Calculated properties

| Crystal | Space group | Case | Theory | Remark | Result |
|---|---|---|---|---|---|
| bare molybdenum(110) | - | reaction [C6H17N2Si]* + Mo(PhEt)2 → [C6H17N2Si]Mo(PhEt)* + PhEt (Mo(PhEt)2 = bis(ethylbenzene)molybdenum) at a full inhibitor layer of bis(dimethylamino)dimethylsilane (bound by SiMe2(NMe2)2 → SiC6H17N2* + ½ H2; 2.0 per nm²), 1.54 nm² cell | r2SCAN+rVV10 | an unconfirmed saddle | reacting Mo-N distance at the transition state 2.94 Å; reacting Mo-C distance at the transition state (shortest of 6) 2.21 Å; reacting Mo-C distance at the transition state (longest of 6) 3.51 Å |
| hydroxylated α-Al$_2$O$_3$(0001) with a bridging OH density of 15.3 nm⁻² | - | band of the Al-O stretch of OH bonded to two Al (mixed with the bend of OH bonded to two Al; 2 modes per cell) at the reacting site after the step O-H* + O-MoF5* → (O)2MoF4* + HF (earlier: MoF6 binds at O-H and loses F as HF), 1.4 nm² cell | rev-vdW-DF2 | such values missed their lab check in r2SCAN+rVV10; the product may have lower forms; less sure, as it couples to atoms that were held | harmonic wavenumber (intensity-weighted mean) 687 cm-1 |
| bare copper(111) | - | reaction Hf(NMe2)4 → Hf(NMe2)3* + NMe2* (Hf(NMe2)4 = tetrakis(dimethylamido)hafnium) at a full inhibitor layer of 3-hexyne (bound by hexyne → C6H9* + ½ H2; 2.7 per nm²), 1.48 nm² cell, gas at 10 Pa | transition-state theory on r2SCAN+rVV10 | not checked against measurements; an unconfirmed saddle; the product can fall back, so it assumes a further step that takes 1 s; with estimated vibrations | log10 of the net rate per site in s⁻¹, ignoring competing reactions (150 °C) -31.4; log10 of the net rate per site in s⁻¹, ignoring competing reactions (250 °C) -28.9; log10 of the net rate per site in s⁻¹, ignoring competing reactions (350 °C) -27.2 |
| Cu substituting for Si at the Σ7 (321)[-111] symmetric tilt grain boundary in diamond-cubic Si | - | substituting on the most compressed Si site, charge 0, one solute atom per 1.66 nm² | r2SCAN | not checked against measurements | segregation energy from a substitutional site in bulk Si (negative if bound) -0.81 eV |
| Ge | Fd$\bar{3}$m | cobalt replacing germanium at the Shockley partial of 30° character, Burgers vector 1/6⟨112⟩, line along ⟨110⟩, glide plane (111), core structure: glide set, with its core atoms paired along the line, one defect per 16.1 Å of line | r2SCAN | not checked against measurements | transition level above the bulk valence band (0/-1, in the bulk) 0.12 eV; transition level above the bulk valence band (-1/-2, in the bulk) 0.24 eV |
| surface reaction MoO$_2$Cl$_2$* + SiCl$_3$* ⟶ MoO$_2$Cl* + SiCl$_4$* on the Si-terminated Mo$_3$Si(110) slab | - | - | rev-vdW-DF2 | this method puts whole depositions too far uphill | reaction energy (each species adsorbed separately) 1.08 eV |
| AlN(0001) slab with a mixed top termination of 75% Al–NH$_2$ and 25% Al–NH$_3$ | - | surface N atom (bonded to 4 Al; 2.5 Å below the surface's top heavy atom; one of 12 alike) | HSE06 ΔSCF on r2SCAN+rVV10 geometries | its lab check passed, but had no case like this; the slab has an unscreened polarization field; the slab's own field lowers the top's lines by roughly 0.55 eV against the substrate's | core-level N 1s binding-energy shift (relative to the substrate's own line) -0.21 eV |
| OH-terminated amorphous SiO$_2$ (4.1 OH nm⁻²) | - | band of the Si-O stretch of OH bonded to Si (mixed with the motion of the slab's own bonds; the higher in wavenumber of 2 such; 2 modes per cell) at the reacting site before the step O-H* + O-Hf(C5H5)(NMe2)2* → (O)2Hf(C5H5)(NMe2)* + HNMe2 (earlier: HfCp(NMe2)3 binds at O-H and loses NMe2 as HNMe2), 1.5 nm² cell | r2SCAN+rVV10 | such values missed their lab check in r2SCAN+rVV10; one small patch, and a learned potential made the glass | harmonic wavenumber of the band's lowest mode 982 cm-1; harmonic wavenumber of the band's highest mode 1008 cm-1; harmonic wavenumber (as seen by a field normal to the surface) 1008 cm-1; harmonic wavenumber (as seen by a field parallel to the surface) 990 cm-1 |